GGA-PBEsol gives monoclinic FePd₄Ni₄ (space group C2/m, No. 12) (+2% biaxial strain parallel to (100)) a computed band-gap energy of 0.00 eV.
revTPSS predicts that orthorhombic CdHgSSe (space group P222₁, No. 17) (remark: doubtful: the gap is so narrow that the bands may be crossed or inverted) has a computed band-gap energy of 0.12 eV.
HSE gives hexagonal TlHF₂ (space group P6₃/mmc, No. 194) a computed band-gap energy of 4.89 eV.
HSE predicts that Sr3Au2Sn3Pb (space group P1) (Cm order with 33% unlike pairs) has a computed band-gap energy of 0.00 eV.
GGA-PBEsol gives monoclinic In₂GaAlO₆ (space group Cm, No. 8) (+0.5% biaxial strain parallel to (010)) a computed band-gap energy of 1.76 eV.
HSE predicts that tetragonal SnCd₂S₂Se (space group I4mm, No. 107) (+0.75% biaxial strain parallel to (110)) has a computed band-gap energy of 0.00 eV.
r²SCAN predicts that triclinic FeTeCl₇ (space group P1, No. 1) (at a pressure of 4 GPa) has a computed band-gap energy of 1.55 eV.
HSE gives orthorhombic C₂Si₃ (space group Imma, No. 74) (at a pressure of 4.5 GPa) a computed band-gap energy of 0.00 eV.
Experiment gives unstrained BaS (Fm-3m) a band gap of 4.0 eV. OFR2 predicts that hexagonal barium sulfide (space group P6₃/mmc, No. 194) (+4.5% shear deformation between [0001] and [11-20]) has a computed band-gap energy of 1.98 eV.
r²SCAN predicts that rhombohedral Cd₄HgSe₂Te₃ (space group R3m, No. 160) (at a pressure of 4 GPa) has a computed band-gap energy of 0.45 eV.
HSE predicts that triclinic SrCaPd₂CuGe₃ (space group P1, No. 1) (+1% [001] uniaxial strain) has a computed band-gap energy of 0.00 eV.
GGA-PBEsol predicts that triclinic HfTiMo₂O₁₀ (space group P-1, No. 2) (+2.4% [001] uniaxial strain) has a computed band-gap energy of 2.18 eV.